Calculated properties

compound	symmetry	system	functional	upper cut-off frequency enclosing 50% of the integrated spectral thermal conductivity κ(ω) [cm-1]	upper cut-off frequency enclosing 90% of the integrated spectral thermal conductivity κ(ω) [cm-1]
Cu2 Hg1 O4	I41/a, No. 88	absolute temperature 600 K	r²SCAN	51	272
Ca1 Te4 Y2	Imma, No. 74	absolute temperature 600 K	r2SCAN+rVV10	37	102
Cd1 Cr1 O4	Cmcm, No. 63	absolute temperature 600 K	r²SCAN	47	178
Ag1 In1 Se1 Te1	I212121, No. 24	absolute temperature 300 K	r2SCAN+rVV10	22	78
Mg1 Mn1 O6 Ti2	R3, No. 146	absolute temperature 600 K	r2SCAN+U	81	252
Ba3AlSb3	Cmce	at 600 K	r2SCAN+rVV10	27	69
Al2 S2 Se1	C2/m, No. 12	absolute temperature 300 K	r2SCAN+rVV10	83	190
Hf2 Mn1 Se6 Tl2	C2/m, No. 12	absolute temperature 300 K	r2SCAN+rVV10	25	102
Mn1 O4 P1	C2/c, No. 15	absolute temperature 600 K	r2SCAN+U	84	313
Ba1 Cr2 La2 O7	I4/mmm, No. 139	absolute temperature 600 K	r2SCAN+U	61	291
Ba1 Cr2 O14 P4	P-1, No. 2	absolute temperature 600 K	r2SCAN+U	77	335
Ag1 In1 Se4 Sn1	I-4, No. 82	absolute temperature 600 K	r2SCAN+rVV10	23	48
Au1 La1 O3	P21/m, No. 11	absolute temperature 300 K	r²SCAN	49	144
Hf2Pt2InBi	I-42d	at 600 K	r²SCAN	45	102
spinel CdFe2O4	Fd-3m	at 300 K	r2SCAN+U	56	187
Mn1 Ni2 O8 Pt1	P2/m, No. 10	absolute temperature 300 K	r2SCAN+U	91	222